{"formula": "Hf", "sg": "P63/mmc", "case": "Pb on Hf's site at the I2 stacking fault on (0001)", "xc": "RPBE on r²SCAN geometries", "remark": "not checked against measurements", "segregation energy (on the site nearest the fault plane, negative if bound) [eV]": -0.508}
{"formula": "amorphous In-Zn oxide (In:Zn = 2:1)", "case": "In atom (bonded to 5 O; 3.56 Å from the defect) at an O vacancy (charge 0; the missing O was bonded to 3 In; nearest metals In at 1.7 Å, In at 2.1 Å, In at 3.4 Å, In at 3.6 Å and In at 3.8 Å)", "xc": "HSE06 on r²SCAN geometries", "remark": "such values missed their lab check, which had only other elements; a learned potential made the glass; it may ionize in a larger cell", "quadrupole coupling C_Q of ¹¹⁵In [MHz]": -168}
{"formula": "*CH3CH(CH3)OH → *CH3CH(CH3)O + *H over Co(0001)", "xc": "harmonic transition-state theory on optB88-vdW//rev-vdW-DF2", "remark": "the same calculation in rev-vdW-DF2 missed its lab check on barriers", "log10 of the forward rate constant in s⁻¹ (200 °C)": 6.4, "log10 of the forward rate constant in s⁻¹ (300 °C)": 7.6, "log10 of the forward rate constant in s⁻¹ (400 °C)": 8.4, "log10 of the backward rate constant in s⁻¹ (300 °C, per site at unit coverages)": -0.1, "log10 of the reaction probability per collision from the gas (300 °C)": -2.5}
{"formula": "AlN (aluminum nitride)", "case": "Mg-Si pair (Mg_Al–Si_Al), charge +1, spin 1/2, about C1 symmetry, nucleus: N with 3 Al at 1.90 to 1.91 Å and 1 Mg at 2.24 Å, with the most spin", "xc": "DD-PBE0 on HSE06 geometries", "isotropic ¹⁴N hyperfine coupling a [MHz]": 16.1, "axial ¹⁴N hyperfine coupling b (A∥ = a + 2b) [MHz]": 31.0, "quadrupole coupling eQVzz/h of ¹⁴N [MHz]": 5.16, "net spin on the atom (in its Voronoi cell) [electrons]": 0.654}
{"formula": "monoclinic ZrO2", "sg": "P21/c", "case": "Ti on Zr's site next to Y on Zr's site, charge -1, atom: Y with 7 O at 2.17 to 2.36 Å, part of the defect", "xc": "PBEsol ΔSCF on r²SCAN geometries", "remark": "such values missed their lab check, which had only other elements", "core-level Y 3d binding-energy shift (relative to Y on Zr's site at charge -1) [eV]": 0.19}
{"formula": "In-Ga-Zn oxide (amorphous, 3:2:1 metal atomic ratio)", "case": "O atom (bonded to 1 In and 2 Ga; 3.09 Å from the defect) at interstitial H (charge +1; as a hydroxyl; nearest metals Ga at 2.4 Å, Zn at 2.7 Å, In at 2.7 Å, Ga at 2.8 Å and In at 3.2 Å)", "xc": "r²SCAN", "remark": "such values missed their lab check; a learned potential made the glass", "quadrupole coupling C_Q of ¹⁷O [MHz]": 5.46, "field-gradient asymmetry η": 0.38}
{"formula": "Ga-Zn-O in the amorphous phase (Ga:Zn at. ratio 2:1)", "case": "Ga atom (neighbours O at 1.79, 1.90, 1.90 and 1.94 Å; nearest metal Ga at 3.09 Å; 4.75 Å from the defect) at an O vacancy (charge +1; the missing O was bonded to 2 Ga and 1 Zn; nearest metals Ga at 1.7 Å, Ga at 1.7 Å, Zn at 2.1 Å, Zn at 3.6 Å and Zn at 3.8 Å)", "xc": "HSE06 on r²SCAN geometries", "remark": "a learned potential made the glass; this form is never the stable one in HSE06", "net s spin on the atom (in its PAW sphere) [electrons]": 0.001, "net p spin on the atom (in its PAW sphere) [electrons]": 0.002, "net d spin on the atom (in its PAW sphere) [electrons]": 0.000}
{"formula": "breakdown of surface-bound AlH(CH3)2 to adsorbed AlH(CH3) and CH3 fragments on Al-terminated θ-CuAl2(001) precovered with 9.6 × 10¹⁴ Cl atoms/cm²", "case": "1.46 nm² surface supercell", "xc": "optB88-vdW//rev-vdW-DF2", "remark": "the same calculation in rev-vdW-DF2 missed its lab check on clean surfaces' barriers; the layer has a lower arrangement that the search missed; the barrier may be too high, as the path starts above the reactants' lowest state; the surface itself rearranges; the layer rearranges into a higher form than its reference, and a lower one may exist; may include a further rebuilding of the surface; it binds differently on the clean surface", "energy of the transition state less that on the clean surface, both relative to the gas [eV]": 1.20}
{"formula": "BH2 adsorbed on Ru(0001) precovered with 23.6 B per nm²", "case": "1.02 nm² cell", "xc": "rev-vdW-DF2", "remark": "this method missed its lab check on clean surfaces; the layer has a lower arrangement that the search missed; the search may have missed a lower arrangement of the layer", "formation energy (against BH3(g) and H2(g)) [eV]": -1.84, "change in adsorption energy from the clean surface (positive if weaker) [eV]": 0.47}
{"formula": "α-cristobalite SiO2(101) surface with 4.9 single silanol groups per nm²", "case": "O atom (in H5O3Si2; bonded to O and Si; accepting an H bond from O) of the adsorbed product of the step O-SiH2(SiH3)* + O3 → O-SiH(SiH3)(OOOH)* (earlier: Si3H8 binds at O-H and loses SiH3 as SiH4), surface coverage 0.61 nm⁻²", "xc": "r²SCAN ΔSCF on r²SCAN+rVV10 geometries", "remark": "not checked against measurements; the product may have lower forms", "initial-state part of the O 1s shift (relative to O bonded to O in gaseous O3) [eV]": -1.43}
{"formula": "β-Si3N4(0001) with 6.0 NH2 and 6.0 NH per nm²", "case": "reaction N-SiH2Cl* + NH3 + NH3 → N-SiH2(NH2)* + NH3·HCl (co-reactant's ligand exchange; following N-H* + SiH2Cl2 → N-SiH2Cl* + HCl; the grafted Si is bonded to one NH of the surface), 1.50 nm² cell", "xc": "ωB97M-V//r²SCAN+rVV10", "remark": "r2SCAN+rVV10 missed its lab check on barriers", "activation barrier (largest rise from a minimum to a saddle) [eV]": 0.37, "transition-state energy (relative to the separated reactants) [eV]": -0.24, "reverse barrier (largest rise from a minimum to a saddle) [eV]": 0.23}
{"formula": "c-boron nitride", "case": "S-H pair (S_N–H_i), ground-state configuration in each charge state", "xc": "HSE", "remark": "not checked against measurements", "change in formation energy at a hydrostatic volume change of -1.5% (charge 0) [meV]": 490, "change in formation energy at a hydrostatic volume change of +1.5% (charge 0) [meV]": -479, "change in formation energy at -2% biaxial strain in the (001) plane in the most favourable orientation (charge 0) [meV]": 1036, "change in formation energy at +2% biaxial strain in the (001) plane in the most favourable orientation (charge 0) [meV]": -980, "change in formation energy at -1% strain under uniaxial stress along [110] in the most favourable orientation (charge 0) [meV]": 252, "change in formation energy at +1% strain under uniaxial stress along [110] in the most favourable orientation (charge 0) [meV]": -257}